r2SCAN+rVV10 gives the cubic InAs(100)/orthorhombic MoO3(100) interface a work of separation of 0.32 J/m², a shortest distance across of 2.39 Å and an interface dipole of -1.85 eV.
r2SCAN+rVV10 predicts that the fcc Au(111)/TiO2(101) [I41/amd] interface (remark: this method failed a lab check: work of separation) has a work of separation of 0.58 J/m².